Q: What does WC give for tetragonal Fe2MnNi9 (No. 123) ((001) plane strained biaxially by +2.25%)?
A: The total magnetic moment per atom is 1.22 μB per atom.

Experimentally, B2Ni13Y3 (phase not stated) at ambient pressure has a saturation moment per atom of 0.0139 μB (5 K, in 5 T, weak ferromagnetism).
Task: estimate the DFT-r2SCAN result for hexagonal B2Ni13Y3 (No. 191) (at p = 3 GPa).
Answer: total magnetic moment per atom 0.09 μB per atom

Task: estimate the LAK result for VWO5 (Pmn21) (+1.2% biaxial strain in the (001) plane).
Answer: total magnetic moment per atom 0.14 μB per atom

Q: What does DFT-PBEsol give for orthorhombic FeHf2KO6 (No. 38) (remark: not the ground state)?
A: The total magnetic moment per atom is 0.50 μB per atom.

Q: What does DFT (LDA) give for VPtTe4 (P2/m) (+2% biaxial strain in the (001) plane, other dimensions held)?
A: The total magnetic moment per atom is 0.26 μB per atom.

Q: What does DFT-PBEsol give for O3-CrNaO2 (lattice fixed to that of NaMoO2)?
A: The total magnetic moment per atom is 0.75 μB per atom.

Q: What does LDA+U give for orthorhombic F6Fe2LiNa (No. 38) (FM ordering)?
A: The total magnetic moment per atom is 0.80 μB per atom.

Q: What does DFT-PBEsol give for monoclinic CoFe4Ni (No. 6) (sheared by +6.75% between the [100] and [010] axes)?
A: The total magnetic moment per atom is 2.04 μB per atom.

Q: What does DFT (LDA) give for hexagonal SbSe4V (No. 187)?
A: The total magnetic moment per atom is 0.12 μB per atom.

Task: estimate the DFT (LDA) result for rhombohedral CaNi4S8 (No. 166) (remark: not the ground state).
Answer: total magnetic moment per atom 0.00 μB per atom

Task: estimate the PBE+D3(BJ) result for Cr2O3S3 (Cmm2).
Answer: total magnetic moment per atom 0.50 μB per atom

Q: What does DFT-r2SCAN give for MnFePtNi (P4mm) (remark: not the ground state)?
A: The total magnetic moment per atom is 2.11 μB per atom.

Q: What does DFT-PBEsol give for cubic Au2LiMn (No. 225) (at p = 2 GPa)?
A: The total magnetic moment per atom is 1.00 μB per atom.

Task: estimate the DFT-r2SCAN result for monoclinic Bi2Co2O7Rb2 (No. 12).
Answer: total magnetic moment per atom 0.00 μB per atom

Q: What does DFT-PBE give for GdHgCd (P63/mmc)?
A: The total magnetic moment per atom is 2.45 μB per atom.

Task: estimate the DFT-PBEsol result for monoclinic CdNi3O4 (No. 12) (sheared by +0.75% between the [100] and [001] axes).
Answer: total magnetic moment per atom 0.00 μB per atom

Task: estimate the AM05 result for orthorhombic AlFe3Ni3Sb (No. 38) ((001) plane strained biaxially by +1.5%).
Answer: total magnetic moment per atom 0.83 μB per atom

Task: estimate the PBEsol+U result for CaMnO3 (R-3).
Answer: total magnetic moment per atom 0.00 μB per atom

Experiment gives Co (Fm-3m) a saturation moment per atom of 1.7 μB (fcc, approximate value).
Task: estimate the PBE+rVV10L result for cubic Co (No. 225).
Answer: total magnetic moment per atom 1.62 μB per atom

Task: estimate the DFT (LDA) result for scacchite (Cl2Mn) (No. 166) (remark: not the ground state).
Answer: total magnetic moment per atom 1.67 μB per atom

Task: estimate the optB88-vdW result for B2 MnZn (Pm-3m) (-1.6% biaxial strain in the (001) plane).
Answer: total magnetic moment per atom 0.00 μB per atom

Task: estimate the LAK result for tetragonal Cr2FeMn (No. 123).
Answer: total magnetic moment per atom 0.69 μB per atom

Task: estimate the DFT-r2SCAN result for KCrO2 (C2/m).
Answer: total magnetic moment per atom 0.00 μB per atom

Task: estimate the DFT-PBE result for tetragonal CoO (No. 119).
Answer: total magnetic moment per atom 0.00 μB per atom